DFT results

a bilayer of PtSSe (S-Pt-Se from the bottom) on SnS2 in AbC AbC stacking (sites lettered from the bottom, anions in capitals, strained to a common lattice) was studied in HSE06 on r2SCAN+rVV10 geometries (remark: not checked against measurements), where its calculated band gap equals 1.69 eV.

Within HSE06 on r2SCAN+rVV10 geometries, polar orthorhombic (Pca21) ZrO2 with Lu on 6.25% of the cation sites and compensating vacancies on 1.56% of the O sites ((111) film at 0% biaxial strain, one quasi-random Zr30Lu2O63 cell, lowest unconstrained path found for polarization reversal in 32 formula units) is found to have a calculated band gap (at the transition state) of 5.33 eV.

a 4-layer stack of GaSe in AbbA BccB CbbC AccA stacking (sites lettered from the bottom, anions in capitals) was studied in optB86b-vdW (remark: not checked against measurements), where its calculated band gap equals 1.11 eV.

Within optB86b-vdW, a parallel bilayer of GaSe-type AlSe on ZrS$_2$ in AbC BccB stacking (sites lettered from the bottom, anions in capitals, strained to a common lattice) (remark: not checked against measurements) is found to have a calculated band gap of 0.70 eV.

monolayer boron phosphide on a polar monolayer of CuInP2Se6 (2×2 on 1×1 cells, the polar layer strained to fit, the polar layer's dipole away from boron phosphide, which lies on its side without the Cu) was studied in optB86b-vdW (remark: not checked against measurements), where its calculated band gap equals 0.51 eV.

layered hexagonal GaN co-doped with 12.5 cat% Li and 25 cat% Ti, held flat (stress-free, one quasi-random Ga30Ti12Li6N48 cell) was studied in r²SCAN (remark: the same calculation in HSE06 missed its lab check), where its calculated band gap (counting any defect levels) equals 1.51 eV.

α-PbO2-type TiO2 with 2 Sc for Ti and 1 Mo for Ti in 16 formula units (lowest arrangement found, stress-free, space group P1) was studied in HSE06 on r2SCAN+rVV10 geometries (remark: not checked against measurements; the α-PbO2-type cell's phonons weren't tested), where its calculated band gap equals 3.67 eV.

Within HSE06 on r2SCAN+rVV10 geometries, wurtzite Zn$_{0.67}$Mg$_{0.33}$O doped with In (12.5% of cation sites), charge-compensated by cation vacancies (6.25% of cation sites) (stress-free, one quasi-random Zn23Mg16In6O48 cell) (remark: this method missed its lab check) is found to have a calculated band gap (counting any defect levels) of 2.80 eV.

antipolar orthorhombic (Pbca) ZrO2 with Se on 6.25% of the anion sites (stress-free, Zr32O60Se4 cell) was studied in HSE06 on r2SCAN+rVV10 geometries (remark: not checked against measurements), where its calculated band gap (counting any defect levels) equals 3.02 eV.

perovskite SrZrO$_3$ with 1 Sr replaced by La and 1 O by N in a supercell of 8 formula units (lowest arrangement found, stress-free, space group Pm) was studied in HSE06 on r2SCAN+rVV10 geometries (remark: not checked against measurements), where its calculated band gap equals 4.17 eV.

monoclinic (P21/c) Hf0.5Zr0.5O2 with Ga on 6.25% of the cation sites and P on 6.25% of the cation sites (stress-free, one quasi-random Hf14Zr14Ga2P2O64 cell) was studied in LDA (remark: not checked against measurements), where its calculated band gap (counting any defect levels) equals 3.63 eV.

Within HSE06 on r2SCAN+rVV10 geometries, wz-ZnO with a cation-site Cd concentration of 8.33% ((0001) film at +1% biaxial strain, one quasi-random Zn44Cd4O48 cell) (remark: this method missed its lab check) is found to have a calculated band gap (counting any defect levels) of 2.36 eV.

(Mg, Mo)-codoped t-ZrO$_2$ (P42/nmc) with dopants on 3.12% and 3.12% of cation sites, respectively (stress-free, one quasi-random Zr30MgMoO64 cell) was studied in HSE06 on r2SCAN+rVV10 geometries (remark: not checked against measurements), where its calculated band gap (counting any defect levels) equals 3.63 eV.

layered hexagonal (held flat) AlN with Ca on 8.33% of the cation sites and Ti on 8.33% of the cation sites (clamped to the wurtzite phase's (0001) plane at +2% biaxial strain, one quasi-random Al40Ca4Ti4N48 cell) was studied in HSE06 on r2SCAN+rVV10 geometries (remark: this method missed its lab check), where its calculated band gap (counting any defect levels) equals 2.16 eV.

Within GGA-PBEsol, layered hexagonal (held flat) AlN with C on 4.17% of the anion sites and O on 4.17% of the anion sites (stress-free, Al48C2N44O2 cell) (remark: the same calculation in HSE06 missed its lab check) is found to have a calculated band gap (counting any defect levels) of 3.12 eV.

Within r²SCAN, Pbcn-ZrO$_2$ containing 6.25 at.% Sc (cation basis) and 3.12 at.% Cl (anion basis) (stress-free, one quasi-random Zr30Sc2O62Cl2 cell) (remark: not checked against measurements) is found to have a calculated band gap (counting any defect levels) of 4.73 eV.